First-principles data

r2SCAN gives tetragonal MnIrPt₆ (I4/mmm, #139) (+2.4% (001) biaxial strain) a cell volume per atom of 15.3 Å³ per atom.